When a freestanding sheet of ReMoWS₆ in Cm, #8 (thickness 1 layer) is calculated with r2SCAN+D3(BJ), the mean distance to the nearest neighbour is 2.383 Å, the height between the outermost atoms is 3.137 Å, the lattice constant a is 3.162 Å and the lattice constant b is 16.73 Å. When PdCoSi₂(001) surface in P2₁, #4 (9.3 Å thick layer) is calculated with DFT-PBE, the mean distance to the nearest neighbour is 2.348 Å, the distance between the film's outermost nuclei is 8.184 Å and the shortest distance between two atoms is 2.278 Å. When SnGeO₄(001) surface in P2₁/c, #14 (4.9 Å thick layer) is calculated with DFT-PBEsol, the mean distance to the nearest neighbour is 1.850 Å, the distance between the film's outermost nuclei is 4.344 Å and the shortest distance between two atoms is 1.775 Å. When a freestanding sheet of In₂TeSe in C2/m, #12 (thickness 1 layer) is calculated with r2SCAN+D3(BJ), the mean distance to the nearest neighbour is 2.732 Å, the height between the outermost atoms is 3.830 Å, the lattice constant a is 4.186 Å and the lattice constant b is 22.35 Å. When C₇Si(11-20) surface in P3m1, #156 (4.0 Å thick layer) is calculated with DFT-PBEsol, the mean distance to the nearest neighbour is 1.486 Å, the distance between the film's outermost nuclei is 3.058 Å and the shortest distance between two atoms is 1.382 Å. We ran DFT-PBE on SnGe₂SeTe₂(11-20) surface in P3m1, #156 (6.3 Å thick layer) and found that its mean distance to the nearest neighbour is 2.673 Å, its distance between the film's outermost nuclei is 4.204 Å and its shortest distance between two atoms is 2.564 Å. When the (100) surface of PtPdSi2 in Pmn21 (5.3 Å film) is calculated with DFT-PBEsol, the mean distance to the nearest neighbour is 2.382 Å, the distance between the film's outermost nuclei is 3.372 Å and the shortest distance between two atoms is 2.362 Å. We ran DFT-PBEsol on inverse Heusler NiFe₂Si(110) surface (5.9 Å thick layer) and found that its mean distance to the nearest neighbour is 2.369 Å, its distance between the film's outermost nuclei is 4.065 Å and its shortest distance between two atoms is 2.328 Å.